First-principles data

formula, symmetry, system, theory, remark, result
bare Rh(111) slab, -, "O atom (in ClMoO2; bonded to Mo, and to Rh of the surface; one of 2 alike) of the adsorbed product of the step MoO2Cl2 → MoO2Cl* + Cl*, coverage 1.01 per nm²", r2SCAN on r2SCAN+rVV10 geometries, the product may have lower forms, "Bader charge of O (ground state) -0.85 e; Bader charge of O (with the core hole, counting its charge) -0.62 e; adsorbate's gain of Bader electrons with the core hole (which overstates the charge transfer) 0.84"
electron-induced fragmentation of a free (SiH₃)₂O molecule into SiH₃ + SiH₃O⁺ + 2e⁻ with the ion in a rearranged structure, -, -, CCSD(T)//ωB97X-D3(BJ), not checked against measurements, thermochemical threshold energy at 0 K 11.68 eV
"one Li atom on free-standing pristine graphene, at 4% biaxial tension", -, where it lands, r2SCAN+rVV10, -, Bader charge of Li 0.92 e; shortest Li-C distance 2.27 Å
subsurface O_i in Mo₃Si(110) (Si termination), -, "1.5 O atoms/nm², most stable site 2.15 to 4.3 Å deep", r2SCAN+rVV10 on rescaled rev-vdW-DF2 geometries, the same calculation in rev-vdW-DF2 missed its lab check on pure metals, "absorption energy (O taken from gaseous H2O minus H2, negative if exothermic) 2.50 eV; energy relative to O on the surface 3.14 eV"
wurtzite AlN co-doped with Mg (4.17% of cation sites) and Hf (4.17% of cation sites), -, "stress-free, one quasi-random Al44Mg2Hf2N48 cell, uniform polarization reversal through the layered hexagonal structure", r2SCAN+rVV10, not checked against measurements, "switching barrier 188.8 meV per formula unit; energy of the reversed state relative to the start, with the dopants left in place 2.4 meV per formula unit; spontaneous polarization (half the charge switched along c) 130.5 μC/cm²"
tetragonal BaO₃Ti, P4mm, "Cᵢ, in the growth that favours it most, with chemical potentials relative to the elements of 0 eV for C", r2SCAN with HSE06 band edges, the perfect host is probably unstable at 0 K; a lower state may be missing; not checked against measurements, formation energy with Fermi level at valence band top (charge +4) -5.50 eV; formation energy with Fermi level at valence band top (charge +3) -2.56 eV; formation energy with Fermi level at valence band top (charge +2) -0.10 eV; formation energy with Fermi level at valence band top (charge +1) 3.09 eV; formation energy with Fermi level at valence band top (charge 0) 5.31 eV; formation energy with Fermi level at valence band top (charge -1) 8.19 eV
gas-phase dissociation SnH3Et → SnH2Et + H, -, -, r2SCAN-D4//ωB97X-D3(BJ), not checked against measurements, bond dissociation energy at 0 K 3.10 eV
amorphous Al2O3 with 7.2 OH per nm², -, "N atom (bonded to 2 C and Mo) of intact adsorbed Mo(NMe2)4, coverage 0.90 per nm²", PBEsol ΔSCF on r2SCAN+rVV10 geometries, "not checked against measurements; one small patch, and a learned potential made the glass; the surface is metastable, as it has a lower form; at best metastable, as a reacted form is lower", core-level N 1s binding-energy shift (relative to N bonded to 2 C and Mo in gaseous Mo(NMe2)4) 0.88 eV
SiO₂(101) surface (α-cristobalite) bearing 4.9 OH/nm² as single silanols, -, "reaction O-InMe2* + O3 → O-InMe(CH2-OOOH)* (oxidant's insertion; following O-H* + InMe3 → O-InMe2* + CH4; the grafted In is bonded to one O and one OH of the surface), 1.63 nm² cell", r2SCAN+rVV10, not checked against measurements; an electron probably moves on adsorption; one determinant describes ozone poorly; the surface has already gained unpaired spins, activation barrier (from the adsorbed state) 1.09 eV; overall barrier (largest rise from any state to a later one) 1.09 eV
Al(CH₃)BrCl* ⟶ Al(CH₃)Br* + Cl* at the Al-terminated (110) facet of γ-phase TiAl, -, -, rev-vdW-DF2, -, Al-Cl distance in the transition state (breaking bond) 3.26 Å; magnitude of the transition state's imaginary frequency (rigid slab) 61 cm-1; net Bader charge on the adsorbate in the transition state -1.32 e; zero-point correction to the forward barrier -0.01 eV
Ni₂Si, Pnma, "O interstitial migration, in the fastest direction, along [010]", r2SCAN+rVV10 + harmonic transition-state theory on rescaled r2SCAN geometries and vibrations, not checked against measurements, log10 of the diffusivity in m²/s (100 °C) -21.4; log10 of the diffusivity in m²/s (400 °C) -14.9; log10 of the diffusivity in m²/s (800 °C) -11.9; activation energy of diffusion (Arrhenius slope at 400 °C) 1.07 eV; log10 of the diffusion prefactor D0 in m²/s (400 °C) -6.9
Ru(0001) (clean surface), -, "tetrakis(dimethylamido)hafnium adsorbed on a full inhibitor layer of trichloro(propyl)silane (bound by Si(nPr)Cl3 → SiC3H7Cl* + 2 Cl*; 1.3 per nm²), 1.57 nm² cell", transition-state theory on optB88-vdW//r2SCAN+rVV10, "not checked against measurements; the inhibitors move aside, over an unknown barrier; with estimated vibrations", Arrhenius activation energy of molecular desorption (250 °C) 1.69 eV; log10 of the rate constant of molecular desorption in s⁻¹ (150 °C) 3.5; log10 of the rate constant of molecular desorption in s⁻¹ (250 °C) 7.3; log10 of the rate constant of molecular desorption in s⁻¹ (350 °C) 9.9
pseudomorphic Ta overlayer on Ti(0001), -, -, RPBE, the same calculation in r2SCAN+rVV10 missed its lab check on wetting; the slab's magnetism may be an artefact, "energy per atom to add monolayer 1 from the unstrained bulk metal (negative if it wets) 0.36 eV; energy per atom to add monolayer 2 from the unstrained bulk metal 0.06 eV; energy per atom to add monolayer 3 from the unstrained bulk metal 0.10 eV; change in surface energy from the first monolayer, against the bulk metal 0.76 J/m²; binding energy per atom of the first monolayer against free atoms (positive if bound) 7.11 eV; energy per atom to bury the first monolayer under the substrate's top layer -0.18 eV"
the aqueous equilibrium [La(H2O)9]³⁺ + C5H7O2⁻ ⇌ [La(C5H7O2)(H2O)7]²⁺ + 2 H2O, -, "ligand, in any protonation state: acetylacetonate", r2SCAN-D4/SMD//B3LYP-D4 with no outer waters, the same calculation in ωB97M-V/SMD missed its lab check; the method's mean absolute error on like measurements is 8.8 log units, log10 of the binding constant at 25 °C 11.5
MgCu2, Fd-3m, -, HSE06 hybrid DFT, not checked against measurements, product ρλ of resistivity and mean free path (constant mean free path) 7.73 ×10⁻¹⁶ Ω m²
amorphous InGaZnO₄ cooled from the melt at 270 K/ps, -, "Zn atom (bonded to 4 O; 3.36 Å from the defect) at interstitial H (charge -1; as a hydroxyl; nearest metals Zn at 2.5 Å, In at 2.7 Å, Ga at 2.9 Å, In at 3.0 Å and In at 3.0 Å)", LAK on r2SCAN geometries, "such values missed their lab check; a learned potential made the glass; it may ionize in a larger cell; metals trap two of the electrons, and in HSE06 such forms are almost never as stable as charge +1", quadrupole coupling C_Q of ⁶⁷Zn 18.1 MHz
the reaction SiBrCH3* → SiCH3* + Br* on Mo(110), -, -, harmonic transition-state theory on r2SCAN+rVV10//rev-vdW-DF2, "the same calculation in rev-vdW-DF2 missed its lab check on barriers; no saddle, as the path falls straight to the products; a reactant or product has no intact minimum", "log10 of the backward rate constant in s⁻¹ (300 °C, per site at unit coverages) -3.8"
SiClF₃_ads → SiF₃_ads + Cl_ads on silicon-terminated tetragonal MoSi₂(112), -, -, harmonic transition-state theory on RPBE//rev-vdW-DF2, -, "log10 of the backward rate constant in s⁻¹ (300 °C, per site at unit coverages) -4.8; log10 of the reaction probability per collision from the gas (300 °C) -11.9"
"amorphous Si₂N₂O with surface concentrations [NH₂] = 1.7 nm⁻², [OH] = 3.4 nm⁻² and [NH] = 3.4 nm⁻²", -, "etch step (*O)SiF3 + HF(g) → *OH + SiF4(g) (HF breaking the last Si-O back bond; once the site has reacted with 2 HF; the site also has a dative bond to *NH2), at the Si that starts bonded to F at 1.64, F at 1.64, F at 1.67, N at 1.75 and O at 1.77 Å, whose 1.77 Å bond breaks, 1.18 nm² cell", HSE06-D3(BJ)//r2SCAN+rVV10, "its edge-sharing tetrahedra may be unusually reactive; one patch of a glass that a learned potential made; one site of one small amorphous model; other bonds change too; the reference surface relaxed to a lower form; the surface is metastable, as it has a lower form", "calculated gap of the thin slab with its surface states (after the step, with any gaseous product gone) 4.96 eV; highest occupied level of the slab (after the step, with any gaseous product gone, relative to vacuum) -5.95 eV; lowest unoccupied level of the slab (after the step, with any gaseous product gone, relative to vacuum) -0.99 eV"
"a rearranged form of bare monoclinic HfO2(001), after replacing 2.8 O per nm² by S", -, 1.05 nm² cell, r2SCAN+rVV10, -, mean Bader charge before the modification (surface Hf bonded to 1 S of the added atoms) 2.65 e; mean Bader charge after the modification (surface Hf bonded to 1 S of the added atoms) 2.57 e; mean length of the intact back bonds to O before the modification (surface Hf bonded to 1 S of the added atoms) 2.098 Å; mean length of the intact back bonds to O after the modification (surface Hf bonded to 1 S of the added atoms) 2.134 Å
wurtzite GaN with Ca on 4.17% of the cation sites and Si on 4.17% of the cation sites, -, "stress-free, one quasi-random Ga44Ca2Si2N48 cell", HSE06 hybrid DFT, not checked against measurements, lattice constant a 3.197 Å; lattice constant c 5.191 Å
4H-CSi, P6₃mc, "Wᵢ, 4H polytype, neutral", HSE06 hybrid DFT, "from a small supercell, whose images affect the defect strongly", on-site force constant of W (softest direction) 28.3 eV/Å²; on-site force constant of W (intermediate direction) 53.9 eV/Å²; on-site force constant of W (stiffest direction) 53.9 eV/Å²
O vacancy with added 2 H near the interface of HfO2 on Si(001), -, "0.3 Å into the amorphous HfO2 from interface 1, the upper (001) face of Si against HfO2", r2SCAN meta-GGA, one site in one model; shallow levels aren't counted; the passivant doesn't stay bonded at the defect; its depth differs with its charge, stable charge with the Fermi level at the VBM of Si 2 e; stable charge with the Fermi level at the CBM of Si 0.00 e
gas-phase dissociative electron attachment e⁻ + GaCl(NEt2) → GaCl + NEt2⁻, -, -, B2GP-PLYP-D3(BJ)//ωB97X-D3(BJ), not checked against measurements, thermochemical threshold energy at 0 K 0.25 eV